A nearest-neighbor N(As)–V(Ga) pair in zinc-blende GaAs (#216) (charge -2, spin 1/2, about C1 symmetry, nucleus: As with 4 Ga at 2.45 to 2.50 Å, 4.16 Å from the atom with the most spin) was studied in DFT-HSE06, where its eQV_zz/h at the ⁷⁵As nucleus equals 14.5 MHz, its asymmetry parameter η equals 0.65, its net spin within the atom's Voronoi cell equals 0.042 electrons, its spin-up minus spin-down s occupation in the atom's PAW sphere equals 0.001 electrons and its PAW-sphere p spin population of the atom equals 0.024 electrons.